Simulation summary

triclinic NiV2O6 | HSE06 | κ-weighted median phonon MFP (HSE06, BTE, 300 K): 24.4 nm | fractional four-phonon scattering rate Γ4/Γ_tot of heat-carrying phonons at room temperature from the HSE06 Boltzmann transport equation (BTE): 7.9 % | ΔκL/κL from natural to isotopically pure composition (HSE06, 300 K): 0.3 %
pyrite-type MgO2 | Boltzmann equation in r2SCAN | off-diagonal fraction κOD/κL at room temperature (BTE, r2SCAN): 2.00 % | ratio of maximum to minimum directional lattice thermal conductivity at room temperature from the Boltzmann transport equation with the r2SCAN functional: 1.00 | minimum principal component of κph(300 K) from the BTE at the r²SCAN level: 39.42 W/m·K | r2SCAN BTE mode-averaged phonon linewidth normalized by frequency at room temperature: 0.80 % | orientationally averaged κ_lat at room temperature from r2SCAN: 39.4 W/m·K
BaBiO3 (Pm-3m), wavelength: 633, thickness: 10 | PBEsol | polarised reflectance contrast ΔR at 633 nm: 0 points | spectrally averaged (400–700 nm) volume-normalised absorption of a small nanosphere in water: 6.1 μm² per μm³ | spectrally averaged (700–1350 nm) volume-normalised absorption of a small nanosphere in water: 33.96 μm² per μm³ | imaginary part of the interband dielectric function averaged over 800–2500 nm: 0.0
Hf3PSe3 (Pm-3m) | r2SCAN+rVV10 | elastic shear modulus: 69 GPa | modulus of elasticity in tension: 173 GPa
Mg3ZnSe4 (P-43m) | r2SCAN | cell volume per atom: 25.4 Å^3/atom
TbGaO3 (Pnma) | HSE06 (remark: 4f levels left out) | calculated direct band gap: 5.79 eV | calculated band-gap energy (incl. SOC): 5.77 eV
YTaGe (P4/nmm) | r2SCAN | heat of formation: -0.70 eV/atom
Mg2Ni5B4 (C2/m) | r2SCAN | magnetization M: 0.00 μB/atom
K2CuNbS4 (Fddd) | AMSET without the carriers' screening of phonons (r2SCAN's bands fitted to HSE06's, with spin-orbit coupling) | ratio of POP to total scattering rate for holes in the pristine crystal at T = 600 K: 97 % | best-to-worst-axis S²σ ratio at 600 K from AMSET, at the hole concentration that maximises the best-axis S²σ: 76.4 | doping-optimised p-type AMSET power factor along the most favourable axis at 600 K: 12.3 μW/(cm K²) | p-type conductivity at p = 10¹⁹ cm⁻³ and 600 K (AMSET): 1 S/cm | hole mobility at p = 10¹⁹ cm⁻³ and 600 K (AMSET): 1 cm² V⁻¹ s⁻¹
beta-GeSe2 | HSE06, with r2SCAN's spin-orbit correction | calculated energy gap of the photodiode's absorbing layer: 2.39 eV
(110)-oriented Zr5N2 surface (C2/c) | r2SCAN | work function φ: 3.43 eV
InCr3Re2Se8 (R-3m) | r2SCAN | heat of formation: -0.28 eV/atom
ScSe5 (Cmcm) | r2SCAN+D4 | crystallographic density Dx: 4.69 g/cm3 | energy above the convex hull of competing phases: 130 meV atom⁻¹ | DOS at EF: 0.22 per eV per atom
Sr3Al2P4 (C2/c), wavelength: 355, thickness: 2000, diameter: 50, bias: 3, gap: HSE06, bands: semilocal | HSE06, with r2SCAN's spin-orbit correction | calculated energy gap of the photodiode's absorbing layer: 1.97 eV
ZrNb2Pd9 (I4/mmm) | phonons alone in r2SCAN, at 300 K | electronic mean free path ℓ at room temperature from r²SCAN, with any spin–orbit coupling correction included: 16.3 nm | phonon-limited electrical resistivity at room temperature (r2SCAN, including any spin-orbit correction): 12.03 μΩ·cm
Li4Ca3Ge2N6 (C2/m) | MPB, on r2SCAN with the gap of HSE06 | short-wavelength limit of anomalous group-velocity dispersion in a waveguide: 666 nm
ZrSnTe (P4/nmm) | r2SCAN+rVV10 | cell volume per atom: 24.2 Å^3/atom
BiScSe2 (R-3m) | G0W0@r2SCAN | G0W0 quasiparticle lifetime of electrons 2 eV above the Fermi level: 17.2 fs | λ_IMFP of electrons at an energy of 2 eV (G0W0): 6.7 nm | λ_IMFP of electrons at an energy of 5 eV (G0W0): 1.7 nm | inelastic lifetime τ of 2 eV holes in the G0W0 approximation: 17.2 fs | hole IMFP at 2 eV (G0W0): 5.8 nm
Th2Se5 (Pbcn) | HSE06 | calculated direct band gap: 1.33 eV
MgAl2Si2 (P-3m1) | r2SCAN | crystallographic density Dx: 2.34 g/cm3 | energy above the convex hull of competing phases: 38 meV atom⁻¹ | cohesive energy (E_coh): 3.67 eV/atom | DOS at EF: 0.13 per eV per atom
ordered Cd0.25Zn0.75S (P-43m) | r2SCAN | κ_lat along the a axis at room temperature from the phonon Boltzmann equation in r2SCAN: 14.98 W/m·K | lattice thermal conductivity along the b axis at room temperature (BTE, r2SCAN): 14.98 W/m·K | c-axis lattice thermal conductivity at room temperature from the Boltzmann transport equation with r2SCAN: 14.98 W/m·K | Λ50 at room temperature (phonon BTE, r2SCAN): 234.7 nm | isotropic average of the lattice thermal conductivity tensor at room temperature without isotopic disorder (phonon Boltzmann equation, r2SCAN meta-GGA): 15.75 W/m·K | r2SCAN four-phonon scattering fraction for heat-carrying modes at room temperature: 18.6 %
(10-10)-oriented 6H-perovskite Ba3InRu2O9 surface | r2SCAN (remark: may be polar) | γ_surf: 1.38 J/m²
BaIrIn2 (Cmcm) | the Boltzmann equation for a metal (on r2SCAN's electron-phonon coupling, with PBEsol's spin-orbit correction) | electronic mean free path ℓ at room temperature from r²SCAN, with any spin–orbit coupling correction included: 5.3 nm | phonon-limited electrical resistivity at room temperature (r2SCAN, including any spin-orbit correction): 48.30 μΩ·cm | r2SCAN resistivity of a square wire of width 8 nm at room temperature, including any spin-orbit correction: 46.5 μΩ·cm | Drude scattering time τ at room temperature: 9.6 fs | maximum-to-minimum directional resistivity ratio from r2SCAN with any spin-orbit coupling correction: 3.14 | minimum over directions of the phonon-limited resistivity ρ at room temperature (r2SCAN, with SOC correction if any): 31.64 μΩ·cm
Li2HgBi (Fm-3m) | r2SCAN+rVV10 | spin polarization of the current (negative for minority spin): 0.00 % | root-mean-square Fermi speed ⟨v_F²⟩^(1/2): 12.39 10⁵ m/s | smallest principal plasma frequency: 6.67 eV | ρλ figure of merit: 13.9 10⁻¹⁶ Ω m² | ρλ along the best axis: 13.9 10⁻¹⁶ Ω m² | product of bulk resistivity and mean free path along the least favourable axis: 13.9 10⁻¹⁶ Ω m²